Computed values

## Cu3PdAs2(001) (P-4m2, tetragonal), 11.8 Å thick
DFT (LDA) results
density of states within about 0.2 eV of the Fermi level: 0.454 states/eV per atom

## MoW2Si6(001) (C2/m, monoclinic), 17.9 Å thick
AM05 results
density of states within about 0.2 eV of the Fermi level: 0.355 states/eV per atom

## TiWV2(110) (Fm-3m, cubic), 4.3 Å thick
DFT-PBE results
density of states within about 0.2 eV of the Fermi level: 1.675 states/eV per atom

## AlZnMn2(110) (P4/mmm, tetragonal), 3.8 Å thick
DFT (LDA) results
density of states within about 0.2 eV of the Fermi level: 1.156 states/eV per atom
spin polarisation near the Fermi level: -45.72 %
largest spin moment on one atom: 3.317 μB

## CuAl2-type RhZr2(101), 6.3 Å thick
DFT-PBEsol results
density of states within about 0.2 eV of the Fermi level: 1.406 states/eV per atom

## CrTiP(10-10) (P-62m, hexagonal), 11.1 Å thick
DFT (LDA) results
remark: doubtful
density of states within about 0.2 eV of the Fermi level: 0.820 states/eV per atom

## Ti8CN3 (Cmmm), (100) surface, 3.5 Å film
DFT-PBEsol results
density of states within about 0.2 eV of the Fermi level: 1.024 states/eV per atom

## Ni2CoFe(110) (Pmmm, orthorhombic), 4.0 Å thick
DFT-PBEsol results
density of states within about 0.2 eV of the Fermi level: 1.056 states/eV per atom
spin polarisation near the Fermi level: -62.61 %
largest spin moment on one atom: 2.764 μB

## MnNiAl2 (P4/mmm), (110) surface, 7.8 Å film
rev-vdW-DF2 results
density of states within about 0.2 eV of the Fermi level: 0.554 states/eV per atom
spin polarisation near the Fermi level: -18.57 %
largest spin moment on one atom: 2.637 μB

## Mo2GeSi3 (Amm2), (010) surface, 9.1 Å film
PW91 results
density of states within about 0.2 eV of the Fermi level: 0.452 states/eV per atom

## Fe2O3 (R-3c, rhombohedral)
DFT-PBE results
density of states within about 0.2 eV of the Fermi level: 0.760 states/eV per atom
spin polarisation near the Fermi level: -99.73 %
largest spin moment on one atom: 0.934 μB
lab value: Fe2O3 (α, corundum, R-3c): ordered moment 5 μB (for Fe, approximate, neutron diffraction)

## BiPb (Fm-3m, cubic)
WC results
remark: doubtful
density of states within about 0.2 eV of the Fermi level: 0.706 states/eV per atom

## TiWSi2(010) (P-6m2, hexagonal), 8.9 Å thick
DFT (r2SCAN) results
density of states within about 0.2 eV of the Fermi level: 0.723 states/eV per atom

## rock-salt TiN (Fm-3m), (001) surface, 6.3 Å film
DFT-PBE results
density of states within about 0.2 eV of the Fermi level: 0.391 states/eV per atom

## ReMoS2Te2(110) (Imm2, orthorhombic), 15.0 Å thick
DFT-PBEsol results
density of states within about 0.2 eV of the Fermi level: 0.313 states/eV per atom

## TiWO4(100) (Imm2, orthorhombic), 8.0 Å thick
DFT-PBE results
remark: doubtful
density of states within about 0.2 eV of the Fermi level: 0.722 states/eV per atom
spin polarisation near the Fermi level: -8.55 %